Formula	Space group	Case	Functional	Remark	Result
amorphous In-Ga oxide (In:Ga = 3:1)	-	O atom (bonded to 4 In; 3.44 Å from the defect) at an O vacancy (charge 0; the missing O was bonded to 3 In; nearest metals In at 1.8 Å, In at 2.2 Å, In at 2.3 Å, In at 2.8 Å and Ga at 3.8 Å)	LAK on r2SCAN geometries	such values missed their lab check; a learned potential made the glass	¹⁷O quadrupolar coupling constant C_Q 3.17 MHz
F interstitial in 1:3:6 (In:Ga:Zn) amorphous In-Ga-Zn oxide	-	at a site where it rests at charge -1 as a fluoride ion, with F bonded to In at 2.13 Å, In at 2.21 Å, Fermi level at the conduction band minimum, against ½F2	DD-PBE0	a learned potential made the glass; not checked against measurements; one site in one model	formation energy at charge -1 -4.76 eV
gas-phase abstraction Ru(PhEt)(chd) + H → Ru(cyclo[C(CHCH3)CHCHCHCHCH])(chd) + H2	-	PhEt: ethylbenzene, chd: 1,3-cyclohexadiene	ωB97X-D3(BJ)	-	first product's Hirshfeld charge on ruthenium 0.33 e; bond length d_H-H (new bond in product 2) 0.76 angstrom; Mayer BO (new H-H bond, product 2) 1.00
clean α-Al2O3(0001) slab	-	N atom (bonded to 2 C and Zr) of intact adsorbed Zr(NEtMe)4, coverage 0.73 per nm²	PBEsol ΔSCF on r2SCAN+rVV10 geometries	not checked against measurements	ΔBE(N 1s) vs. N bonded to 2 C and Zr in Zr(NEtMe)4(g) 0.09 eV
interstitial K in phosphosilicate glass, one P to every eight Si	-	charge +1, mean over cells	r2SCAN+rVV10 on r2SCAN geometries	not checked against measurements; the glass is a bond-switching model	diffusion barrier for 10 Å of travel starting at the global-minimum site 1.02 eV
Pt transport along the Σ9 (221) symmetric [1-10]-tilt grain boundary in face-centered cubic Cu	-	-	DFT (PBEsol)	the same calculation in r2SCAN missed its lab check; may depend on the cell's width	Pt interstitial(cy) migration barrier along [11-4] 0.98 eV
gaseous SnHEt3⁻	-	doublet, anion of: triethylhydridotin	ωB97X-D3(BJ)	the ion is at best metastable	ZPE 5.372 eV
phosphosilicate glass (PSG) with P:Si = 1:8 (Si32P4O74 model)	-	one CH4 molecule, at one cell's bottleneck, centred 2.08 Å from the nearest atom of the undisturbed glass, closest contact H to O 2.08 Å	r2SCAN on r2SCAN+rVV10 geometries	not checked against measurements; the glass is a bond-switching model	bottleneck energy of the easiest permeation path through the glass, relative to the permeant in vacuum 1.42 eV; activation energy for diffusion, from the most stable site to the top of the easiest path through the glass 1.51 eV
a-In-Zn-O (cation ratio In:Zn = 1:1)	-	Zn atom (bonded to 4 O at 1.91 to 2.10 Å), defect-free, quenched sample 4	HSE06 on r2SCAN geometries	such values missed their lab check; a learned potential made the glass	nuclear quadrupole coupling constant C_Q of ⁶⁷Zn 27.6 MHz
non-crystalline SiO2 with 4.1 surface OH per nm²	-	reaction O-SiH2(NEt2)* → O-SiH3* + EtN=CHMe (β-hydride elimination; following O-H* + SiH2(NEt2)2 → O-SiH2(NEt2)* + HNEt2; the grafted Si is bonded to one O of the surface), 1.45 nm² cell	transition-state theory on rev-vdW-DF2//r2SCAN+rVV10	not checked against measurements; one patch of a glass that a learned potential made	log10(k/s⁻¹) at 100 °C -20.8; log10(k/s⁻¹) at 200 °C -13.7; log10(k/s⁻¹) at 300 °C -9.1; log10(k/s⁻¹) at 400 °C -5.8
monoclinic InGaZnO4	#10	Si(Ga)–V(Zn) center, Ga and Zn ordered in rows, charge -1, C1 symmetry, local vibrational mode: the highest of 4, mainly a stretch of O-Si	r2SCAN meta-GGA	its lab check passed, but had no case like this	Δω_harm (²⁸Si→³⁰Si at defect Si) -12.1 cm-1; change in harmonic vibrational frequency on ¹⁸O labelling of one ¹⁶O lying 1.62 Å from the Si of the defect -28.5 cm-1
the gas-phase reaction Mo(cyclo[CH2CHCHCHCHCHCH])(CO)2 + C6H5OH → MoH(cyclo[CH2CHCHCHCHCHCH])(OC6H5)(CO)2	-	second reactant: a molecular model of a phenolic hydroxyl; surface modeled: an oxidised carbon mask, or a resist	transition-state theory with Eckart tunneling on r2SCAN-D4//ωB97X-D3(BJ)	not checked against measurements	log10 of the high-pressure-limit rate constant (cm³ molecule⁻¹ s⁻¹) at 100 °C -13.5; log10 of the high-pressure-limit rate constant (cm³ molecule⁻¹ s⁻¹) at 200 °C -14.0; log10 of the high-pressure-limit rate constant (cm³ molecule⁻¹ s⁻¹) at 300 °C -14.4; log10 of the high-pressure-limit rate constant (cm³ molecule⁻¹ s⁻¹) at 400 °C -14.6
the gas-phase ion-pair formation e⁻ + WEtF5 → WEtF4⁺ + F⁻ + e⁻	-	-	r2SCAN-D4//ωB97X-D3(BJ)	not checked against measurements	thermochemical threshold E_th(0 K) 9.22 eV
non-crystalline Ta2O5 with 4.7 surface OH groups per square nanometer	-	reaction O-[C3H9Si]* + MoCl5 → O-MoCl4* + [C3H9Si]Cl at a full inhibitor layer of (dimethylamino)trimethylsilane (bound by SiMe3(NMe2) + H* → SiC3H9* + C2H7N; 3.9 per nm²), less one molecule per cell,, 1.27 nm² cell, gas at 10 Pa	transition-state theory on rev-vdW-DF2//r2SCAN+rVV10	not checked against measurements; one patch of a glass that a learned potential made; the slab has a lower form; with estimated vibrations	log10 of the rate constant from the adsorbed state in s⁻¹ at 400 °C -5.9
ZnF2(110) surface	-	ligand transfer F* + AlCl(CH3)2 → Cl* + AlF(CH3)2, which hands Cl to a top Zn atom (originally bonded to 5 F), 1.65 nm² cell	r2SCAN+rVV10	this method missed its lab check on barriers; a higher saddle may lie on the way; a lower path may exist; the product has a lower form	effective barrier including desorption, defined as the largest rise from any state to a later state 2.38 eV
gas-phase reaction YCl2(NHtBu) → YCl2 + NHtBu	-	-	r2SCAN-D4//PBE0-D3(BJ)	not checked against measurements	BDE_298 381.1 kJ/mol
gaseous CH2CN	-	name: cyanomethyl radical	ωB97M-V//ωB97X-D3(BJ)	-	IP_ad 10.21 eV; adiabatic electron affinity E_ea 1.55 eV
water-induced Si–Br bond scission in the Si(SiH3)3–Br cluster model of post-halogen-etch Si in aqueous media	-	3 further explicit waters, in pure water, associative path	PBE0-D3(BJ)/SMD//B3LYP-D4	this method missed its lab check; no saddle was found, so a constrained structure stands in for it	Gibbs free energy of the first transition state (Si-O bond formation) relative to the separated reactants at 25 °C 26.8 kJ/mol
InAs (F-43m) with C on 1.56% of the As sites (2.8×10²⁰ cm⁻³)	-	periodic array of neutral dopants, at the undoped r2SCAN+rVV10 lattice, site symmetry -43m	r2SCAN meta-GGA	not checked against measurements	average distance from C to its nearest neighbors 2.233 angstrom; shift of C away from its nominal lattice site 0.00 angstrom; mean nearest-neighbour distance at the substitution site in the pristine host 2.634 angstrom
a-Ga-Zn-O (cation ratio Ga:Zn = 5:1)	-	O atom (of those within 4 Å) whose 1s level changes most at interstitial H (charge -1)	HSE06 ΔSCF on r2SCAN geometries	not checked against measurements; a learned potential made the glass; some sites include a lasting rearrangement of the glass; most sites probably have a lower form	1σ scatter in ΔE_B(O 1s) over 8 sites 0.25 eV
gas-phase MoF5···Al(CH3)2Cl adduct formed prior to ligand exchange to MoClF4 and Al(CH3)2F	-	doublet	ωB97X-V	-	d(Mo–F) for the bond broken by the reaction 2.27 angstrom; Mayer bond order (MBO) of the Mo–F bond cleaved during the reaction 0.24; d(Al–Cl) for the bond broken by the reaction 2.09 angstrom; Mayer bond order (MBO) of the Al–Cl bond cleaved during the reaction 1.23; Mo–Cl separation for the bond created by the reaction 4.86 angstrom; Mayer bond order for the molybdenum–chlorine bond established in the course of the reaction 0.00
hydroxylated monoclinic ZrO2(-111), with 4.5 bridging OH per nm², carrying the product of O-H* + RuCp2 → O-Ru(C5H5)* + CpH	-	reaction Ru(C5H5)* + H2 → RuH* + CpH, 1.33 nm² cell	rev-vdW-DF2//r2SCAN+rVV10	not checked against measurements; the precursor's own reaction is doubtful	E(adsorbed products) − E(separated reactants) 0.28 eV; reaction energy between isolated reactants and isolated products 3.20 eV; gaseous product desorption energy 2.93 eV
amorphous 5:1:6 indium-gallium-zinc oxide	-	O atom (bonded to 2 In and 2 Zn; 3.75 Å from the defect) at an O vacancy (charge 0; the missing O was bonded to 1 In and 3 Zn; nearest metals In at 1.5 Å, Zn at 1.8 Å, Zn at 1.9 Å, Zn at 2.6 Å and Zn at 3.0 Å)	r2SCAN meta-GGA	such values missed their lab check; a learned potential made the glass	¹⁷O quadrupolar coupling constant C_Q -2.19 MHz; asymmetry parameter of the nuclear quadrupole interaction 0.49
fcc Rh Σ5 (001) twist grain boundary containing Al	-	one solute atom per 0.72 nm²	r2SCAN meta-GGA	this method missed its lab check	E_seg,min (from a bulk Rh substitutional site, negative if bound) -0.13 eV